orthorhombic Al3Ni5 in Cmmm, No. 65 (r2SCAN structure, axes c < a < b) was studied in PBEsol + Boltzmann transport with a constant mean free path (remark: not checked against measurements), where its three-axis average of the transverse orbital MR at a field-mean free path product of 100 T nm equals 1.4 %, its three-axis average of the transverse orbital MR at a field-mean free path product of 1000 T nm equals 33 %, its longitudinal orbital MR ratio [ρ(B) − ρ(0)]/ρ(0) at Bℓ = 100 T nm, three-axis mean equals 0.65 % and its longitudinal orbital MR ratio [ρ(B) − ρ(0)]/ρ(0) at Bℓ = 1000 T nm, three-axis mean equals 17 %.
tetragonal Pd5Ti3 in P4/mmm, No. 123 (r2SCAN structure) was studied in PBEsol + Boltzmann transport with a constant mean free path (remark: not checked against measurements; the lattice has imaginary phonons at 295 K in one or more functionals), where its three-axis average of the transverse orbital MR at a field-mean free path product of 100 T nm equals 2.2 %, its three-axis average of the transverse orbital MR at a field-mean free path product of 1000 T nm equals 54 %, its longitudinal orbital MR ratio [ρ(B) − ρ(0)]/ρ(0) at Bℓ = 100 T nm, three-axis mean equals 0.90 % and its longitudinal orbital MR ratio [ρ(B) − ρ(0)]/ρ(0) at Bℓ = 1000 T nm, three-axis mean equals 12 %.
Within r2SCAN with spin–orbit coupling + Boltzmann transport with a constant mean free path, half-Heusler PtMgSb (r2SCAN structure) (remark: not checked against measurements) is found to have a three-axis average of the transverse orbital MR at a field-mean free path product of 100 T nm of 0.49 %, a three-axis average of the transverse orbital MR at a field-mean free path product of 1000 T nm of 18 %, a longitudinal orbital MR ratio [ρ(B) − ρ(0)]/ρ(0) at Bℓ = 100 T nm, three-axis mean of 0.40 % and a longitudinal orbital MR ratio [ρ(B) − ρ(0)]/ρ(0) at Bℓ = 1000 T nm, three-axis mean of 11 %.
hexagonal Ru3LuB2 in P6/mmm, No. 191 (r2SCAN structure) was studied in PBEsol + Boltzmann transport with a constant mean free path (remark: not checked against measurements), where its three-axis average of the transverse orbital MR at a field-mean free path product of 100 T nm equals 1.7 %, its three-axis average of the transverse orbital MR at a field-mean free path product of 1000 T nm equals 38 %, its longitudinal orbital MR ratio [ρ(B) − ρ(0)]/ρ(0) at Bℓ = 100 T nm, three-axis mean equals 0.93 % and its longitudinal orbital MR ratio [ρ(B) − ρ(0)]/ρ(0) at Bℓ = 1000 T nm, three-axis mean equals 17 %.
Within HSE06 + Boltzmann transport with a constant mean free path, orthorhombic Sn4Pd in Ccce, No. 68 (r2SCAN structure, axes c < a < b) (remark: not checked against measurements) is found to have a three-axis average of the transverse orbital MR at a field-mean free path product of 100 T nm of 6.2 %, a three-axis average of the transverse orbital MR at a field-mean free path product of 1000 T nm of 140 %, a longitudinal orbital MR ratio [ρ(B) − ρ(0)]/ρ(0) at Bℓ = 100 T nm, three-axis mean of 2.5 % and a longitudinal orbital MR ratio [ρ(B) − ρ(0)]/ρ(0) at Bℓ = 1000 T nm, three-axis mean of 32 %.
Within LAK + Boltzmann transport with a constant mean free path, hexagonal AlPtHf in P-62c, No. 190 (r2SCAN structure) (remark: not checked against measurements) is found to have a three-axis average of the transverse orbital MR at a field-mean free path product of 100 T nm of 1.7 %, a three-axis average of the transverse orbital MR at a field-mean free path product of 1000 T nm of 49 %, a longitudinal orbital MR ratio [ρ(B) − ρ(0)]/ρ(0) at Bℓ = 100 T nm, three-axis mean of 0.67 % and a longitudinal orbital MR ratio [ρ(B) − ρ(0)]/ρ(0) at Bℓ = 1000 T nm, three-axis mean of 13 %.
Within HSE06 + Boltzmann transport with a constant mean free path, hexagonal AuMg3 in P6_3cm, No. 185 (r2SCAN structure) (remark: not checked against measurements) is found to have a three-axis average of the transverse orbital MR at a field-mean free path product of 100 T nm of 9.4 %, a three-axis average of the transverse orbital MR at a field-mean free path product of 1000 T nm of 120 %, a longitudinal orbital MR ratio [ρ(B) − ρ(0)]/ρ(0) at Bℓ = 100 T nm, three-axis mean of 5.2 % and a longitudinal orbital MR ratio [ρ(B) − ρ(0)]/ρ(0) at Bℓ = 1000 T nm, three-axis mean of 43 %.
CrB-type AlHf in Cmcm, No. 63 (r2SCAN structure, axes a < c < b) was studied in r2SCAN + Boltzmann transport with a constant mean free path (remark: not checked against measurements), where its three-axis average of the transverse orbital MR at a field-mean free path product of 100 T nm equals 1.1 %, its three-axis average of the transverse orbital MR at a field-mean free path product of 1000 T nm equals 30 %, its longitudinal orbital MR ratio [ρ(B) − ρ(0)]/ρ(0) at Bℓ = 100 T nm, three-axis mean equals 0.56 % and its longitudinal orbital MR ratio [ρ(B) − ρ(0)]/ρ(0) at Bℓ = 1000 T nm, three-axis mean equals 11 %.
HfOsGe in P-62m (r2SCAN structure) was studied in r2SCAN + Boltzmann transport with a constant mean free path (remark: not checked against measurements), where its three-axis average of the transverse orbital MR at a field-mean free path product of 100 T nm equals 1.2 %, its three-axis average of the transverse orbital MR at a field-mean free path product of 1000 T nm equals 48 %, its longitudinal orbital MR ratio [ρ(B) − ρ(0)]/ρ(0) at Bℓ = 100 T nm, three-axis mean equals 0.50 % and its longitudinal orbital MR ratio [ρ(B) − ρ(0)]/ρ(0) at Bℓ = 1000 T nm, three-axis mean equals 11 %.
Within LAK + Boltzmann transport with a constant mean free path, monoclinic PtCaSi in P2_1/c, No. 14 (r2SCAN structure, axes b < a < c) (remark: not checked against measurements) is found to have a three-axis average of the transverse orbital MR at a field-mean free path product of 100 T nm of 1.3 %, a three-axis average of the transverse orbital MR at a field-mean free path product of 1000 T nm of 62 %, a longitudinal orbital MR ratio [ρ(B) − ρ(0)]/ρ(0) at Bℓ = 100 T nm, three-axis mean of 0.48 % and a longitudinal orbital MR ratio [ρ(B) − ρ(0)]/ρ(0) at Bℓ = 1000 T nm, three-axis mean of 13 %.
tetragonal CoNb4P in P4/mcc, No. 124 (r2SCAN structure) was studied in r2SCAN + Boltzmann transport with a constant mean free path (remark: not checked against measurements), where its three-axis average of the transverse orbital MR at a field-mean free path product of 100 T nm equals 4.4 %, its three-axis average of the transverse orbital MR at a field-mean free path product of 1000 T nm equals 100 %, its longitudinal orbital MR ratio [ρ(B) − ρ(0)]/ρ(0) at Bℓ = 100 T nm, three-axis mean equals 1.9 % and its longitudinal orbital MR ratio [ρ(B) − ρ(0)]/ρ(0) at Bℓ = 1000 T nm, three-axis mean equals 24 %.
Within LAK + Boltzmann transport with a constant mean free path, LiAu3 in Pm-3m (r2SCAN structure) (remark: not checked against measurements) is found to have a three-axis average of the transverse orbital MR at a field-mean free path product of 100 T nm of 2.8 %, a three-axis average of the transverse orbital MR at a field-mean free path product of 1000 T nm of 56 %, a longitudinal orbital MR ratio [ρ(B) − ρ(0)]/ρ(0) at Bℓ = 100 T nm, three-axis mean of 0.80 % and a longitudinal orbital MR ratio [ρ(B) − ρ(0)]/ρ(0) at Bℓ = 1000 T nm, three-axis mean of 17 %.